Computed values

Crystal; System; Method; Remark; Result
gas-phase reaction AlH2Et → AlHEt + H; -; r²SCAN-D4//PBE0-D3(BJ); not checked against measurements; bond strength as the dissociation enthalpy at T = 298 K 337.0 kJ/mol
gas-phase reaction Mg(acac)2(NHMe2) → Mg(acac)2 + HNMe2; acac: acetylacetonato; ωB97M-V//PBE0-D3(BJ); not checked against measurements; "bond strength as the dissociation enthalpy at T = 298 K 66.9 kJ/mol; Gibbs free energy change of the reaction at 298 K and 1 bar 23 kJ/mol; Gibbs free energy change of the reaction at 500 K and 1 bar -10 kJ/mol; Gibbs free energy change of the reaction at 700 K and 1 bar -42 kJ/mol"
gas-phase reaction AlEt3(NHMe2) → AlEt3 + HNMe2; -; ωB97M-V//PBE0-D3(BJ); this method missed its lab check; "bond strength as the dissociation enthalpy at T = 298 K 118.4 kJ/mol; Gibbs free energy change of the reaction at 298 K and 1 bar 64 kJ/mol; Gibbs free energy change of the reaction at 500 K and 1 bar 28 kJ/mol; Gibbs free energy change of the reaction at 700 K and 1 bar -6 kJ/mol"
gas-phase reaction Fe(CO)4(CNMe) → Fe(CO)3(CNMe) + CO; CNMe: methyl isocyanide; PBE0-D3(BJ); "this method missed its lab check; a ground state's spin is unsure"; "bond strength as the dissociation enthalpy at T = 298 K 159.5 kJ/mol; entropy of reaction at 298 K and 1 bar 201 J/(mol K)"
the gas-phase reaction GaH2(NMe2) → GaH(NMe2) + H; -; r²SCAN-D4//PBE0-D3(BJ); not checked against measurements; bond strength as the dissociation enthalpy at T = 298 K 333.1 kJ/mol
gas-phase reaction Zr(OH)3 → Zr(OH)2 + OH; -; r²SCAN-D4//PBE0-D3(BJ); "not checked against measurements; a ground state's spin is unsure"; bond strength as the dissociation enthalpy at T = 298 K 547.5 kJ/mol
gas-phase reaction GeF4(OH2) → GeF4 + H2O; -; r²SCAN-D4//PBE0-D3(BJ); not checked against measurements; bond strength as the dissociation enthalpy at T = 298 K 34.6 kJ/mol